Simulation summary

V8NiPd (Cmmm)
functional: PBEsol
remark: doubtful: the cell and its end members may not have kept one structure
mixing energy relative to V$_{4}$Pd and V$_{4}$Ni in the I4/mmm structure: 14.85 meV/atom